At the vdW-DF level, NiO (R-3m) (+1.8% shear, axes [1-100] and [0001]) shows a maximum local spin moment of 1.319 μ_B. As measured, unstrained NiO (rhombohedral, R-3m) has an ordered moment of 2 μB (for Ni, neutron diffraction).
At the GGA-PBEsol level, orthorhombic perovskite CaMnO<sub>3</sub> (FM) shows a maximum local spin moment of 2.634 μ_B. When CaMnO3 (orthorhombic perovskite, Pnma) is measured, the ordered moment is 2.75 μB (for Mn).